Task: estimate the MACE-MPA-0 (machine-learned potential) result for Sn2LaMg (space group P4/mmm, tetragonal).
Answer: bulk modulus B 47 GPa

Q: What does HSE12+SOC give for NbHfLaO6 (space group P-31c, trigonal) (+1% isotropic strain within the (0001) plane)?
A: The calculated band gap is 5.80 eV.

Q: What does DFT (PBEsol) give for Hg3SSe2 (space group P31m)?
A: The C44 is 12.08 GPa, the Hill-averaged Poisson ratio is 0.377, the longitudinal sound velocity vl (polycrystalline) is 3.031 km/s, the transverse sound velocity vt of the polycrystalline aggregate is 1.347 km/s and the Debye temperature derived from elastic moduli is 149.6 K.

Q: What does PBEsol+U give for Na6S2Se (space group I4/mmm, tetragonal) (remark: doubtful)?
A: The orientationally averaged effective hole mass (harmonic average) is 0.948 m₀.

Q: What does PET-OMat-S (machine-learned potential) give for merenskyite (PdTe2) (-0.75% uniaxial strain parallel to [0001])?
A: The E(ε) − E(0) is 0.151 meV/atom and the uniaxial normal stress (compression negative) is -0.353 GPa.

Q: What does DFT (PBEsol) give for TaRu2Ti (space group Fm-3m)?
A: The average DOS within approximately ±0.2 eV of the Fermi level is 0.942 states/eV per atom, the average Fermi velocity is 3.291 10⁵ m/s, the intraband plasma frequency ωp (isotropic average) is 5.068 eV and the direction-averaged resistivity scaling figure of merit (ρ0λ) is 9.395 10⁻¹⁶ Ω m².

Task: estimate the HSE06 hybrid DFT result for Ga2Cu2CaLa (space group P-3m1, trigonal).
Answer: average DOS within approximately ±0.2 eV of the Fermi level 0.650 states/eV per atom

Q: What does r2SCAN meta-GGA give for AuPdCa2 (space group Fm-3m, cubic) (+1% isotropic strain within the (110) plane)?
A: The volume per atom is 22.8 Å³/atom.